bare (110)-oriented molybdenum surface, surface Mo atom (bonded to 10 Mo, and to O and C of the adsorbate; level with the adsorbate-free surface's top heavy atom; one of 3 alike) beside intact adsorbed tricarbonyl(1,3-cyclohexadiene)ruthenium, adsorbed at an areal density of 0.89/nm² | r2SCAN ΔSCF on r2SCAN+rVV10 geometries (remark: its lab check passed, but had no case like this) | core-level Mo 3d5/2 binding energy (from the Fermi level, calibrated to one measured line): 227.86 eV | core-level Mo 3d5/2 binding-energy shift (relative to the substrate's own line): -0.04 eV | initial-state part of the Mo 3d5/2 shift (relative to the substrate's own line): 0.05 eV | final-state (screening) part of the Mo 3d5/2 shift (relative to the substrate's own line): -0.09 eV
a-Al2O3 with Mo(110) top and bottom electrodes, Mo atom (bonded to 10 Mo at 2.63 to 3.14 Å and 2 Al at 2.88 to 3.00 Å; in the electrode's outer plane) in a stack | LAK ΔSCF on r2SCAN geometries (remark: atoms' shifts narrowly missed their lab check; one small model of the interface; the stack has a lower, rebuilt form) | core-level Mo 3d5/2 binding energy (from the Fermi level, calibrated to one measured line): 227.95 eV | core-level Mo 3d binding-energy shift (relative to the mean line inside the electrode): -0.17 eV